Computed values

Task: estimate the r²SCAN result for the (100) face of CdSn₄Te₅ (I4/m) (19.7 Å slab) (remark: doubtful: it includes the strain energy of another functional's geometry).
Answer: surface energy 0.2 J m-2

Q: What does PBEsol give for NiPt (P3m1)?
A: The lattice parameter a is 2.674 Å, the c-axis lattice parameter is 12.64 Å, the density ρ is 16.16 g/cm³, the nearest-neighbor distance averaged over all atoms is 2.535 Å and the shortest nearest-neighbor distance is 2.417 Å.

Q: What does r²SCAN give for the (112̄0) face of YScPd₂Ga₂ (P3̄m1) (4.4 Å slab)?
A: The surface energy is 1.5 J m-2.

Q: What does PBEsol give for Ru_Hf in scheelite-type hafnium germanate (Ru doping level: 12.5%) (remark: doubtful: differences from other cells or methods may come from unequal k-meshes, smearings or other settings)?
A: The highest spin moment of any atom is 1.251 Bohr magnetons.

Q: What does GW (G0W0@HSE06) give for InVO4 (Cmcm)?
A: The calculated energy band gap is 5.6 eV.

Task: estimate the PET-OMat-S (machine-learned potential) result for the (11-20) surface of WSiC2 (R3m) (7.7 Å film).
Answer: surface energy 1.9 J m-2

Q: What does revM06 give for neutral V_S (site 1 of 2) in Cd₅ZnS₂Se₄ (Cm) (simulation box of 36 atoms)?
A: The calculated width of the largest electronic gap close to E_F is 3.895 eV and the calculated energy gap between occupied and unoccupied states is 3.895 eV.

Task: estimate the HSE06 result for Mg5PbGe6O18 (P1) (middle pair).
Answer: shortest Pb–Pb distance 4.907 Å